Computed values

Crystal & Space group & Theory & Remark & Result \\
\hline
NaRhSe2 & R-3m & DFT-HSE06 & doubtful & hole mass (harmonic mean over directions) 0.964 m_e \\
indium gallium aluminum phosphide (In$_{3}$GaAlP$_{5}$) & Cm & DFT-PBEsol & - & hole mass (harmonic mean over directions) 0.198 m_e; shear modulus (Hill average) 37.89 GPa; Young's modulus (Hill average) 97.04 GPa; highest zone-centre vibration of the computed cell 419.2 cm⁻¹; energy of mixing from Ga4AlP5 and In4AlP5 in the Imm2 structure 6.626 meV/atom; Poisson's ratio (Hill average) 0.281 \\
BeCd$_{4}$Se$_{3}$Te$_{2}$ & Imm2 & DFT-PBEsol & - & hole mass (harmonic mean over directions) 0.167 m_e; shear modulus (Hill average) 17.40 GPa; Young's modulus (Hill average) 46.85 GPa; Poisson's ratio (Hill average) 0.346; longitudinal speed of sound in a polycrystal 3.617 km/s \\
AgBTeSe & I2$_{1}$2$_{1}$2$_{1}$ & DFT-r2SCAN & doubtful & hole mass (harmonic mean over directions) 0.282 m_e \\
magnesium mercury zinc telluride (MgHg$_{2}$Zn$_{2}$Te$_{5}$) & R3m & DFT-PBEsol & doubtful: the gap is so narrow that the bands may be inverted & hole mass (harmonic mean over directions) 0.069 m_e \\
SrCaBiBr & R3m & DFT-r2SCAN & - & hole mass (harmonic mean over directions) 0.410 m_e \\
HfSiC$_{2}$ & Cm & DFT-PBEsol & doubtful & hole mass (harmonic mean over directions) 1.176 m_e \\
Mg2CdZn3Te6 & P3m1 & DFT-r2SCAN & - & hole mass (harmonic mean over directions) 0.362 m_e \\